First-principles data

## zircon-type DyAsO4, at a temperature of 600 K
DFT (r2SCAN) results
κ_L: 5.4 W/mK
κ_L (isotopically pure): 5.4 W/mK
lattice thermal conductivity κ_L for 100 nm grains: 4.1 W/mK
lattice thermal diffusivity: 1.9 mm²/s
C_V: 2.88 MJ/(m³ K)
anharmonic linewidth/frequency (heat-capacity-weighted, %): 2.9

## Ba2Cu(AsO4)2 (C2/m), at a temperature of 300 K
DFT (r2SCAN) results
κ_L: 2.3 W/mK
κ_L (isotopically pure): 2.4 W/mK
lattice thermal conductivity κ_L for 100 nm grains: 1.9 W/mK
lattice thermal diffusivity: 1.3 mm²/s
C_V: 1.84 MJ/(m³ K)
anharmonic linewidth/frequency (heat-capacity-weighted, %): 3.0

## KNaO (P4/nmm), at a temperature of 300 K
DFT (r2SCAN) results
phonon thermal conductivity along the a axis: 2.5 W/mK
phonon thermal conductivity along b: 2.5 W/mK
c-axis lattice thermal conductivity: 1.6 W/mK

## ordered BaTe0.8Se0.2 (Immm), at a temperature of 600 K
r²SCAN+rVV10 results
phonon thermal conductivity along the a axis: 2.2 W/mK
phonon thermal conductivity along b: 2.3 W/mK
c-axis lattice thermal conductivity: 1.8 W/mK

## ordered Mg2Ge0.5Si0.5 (R-3m), at a temperature of 300 K
DFT (r2SCAN) results
phonon thermal conductivity along the a axis: 7.1 W/mK
phonon thermal conductivity along b: 7.1 W/mK
c-axis lattice thermal conductivity: 6.4 W/mK

## SrLu2O4 (Fd-3m), at a temperature of 600 K
DFT (r2SCAN) results
κ_L: 5.8 W/mK
κ_L (isotopically pure): 5.8 W/mK
lattice thermal conductivity κ_L for 100 nm grains: 3.6 W/mK
lattice thermal diffusivity: 2.3 mm²/s
C_V: 2.49 MJ/(m³ K)
anharmonic linewidth/frequency (heat-capacity-weighted, %): 4.1

## BaNbSbO6 (P-31c), at 300 K
DFT (r2SCAN) results
κ_L: 3.8 W/mK
κ_L (isotopically pure): 3.8 W/mK
lattice thermal conductivity κ_L for 100 nm grains: 3.1 W/mK
lattice thermal diffusivity: 1.9 mm²/s
C_V: 2.00 MJ/(m³ K)
anharmonic linewidth/frequency (heat-capacity-weighted, %): 2.1

## InAl2F9 (P321), at a temperature of 300 K
DFT (r2SCAN) results
κ_L: 3.9 W/mK
κ_L (isotopically pure): 3.9 W/mK
lattice thermal conductivity κ_L for 100 nm grains: 3.0 W/mK
lattice thermal diffusivity: 1.5 mm²/s
C_V: 2.64 MJ/(m³ K)
anharmonic linewidth/frequency (heat-capacity-weighted, %): 2.5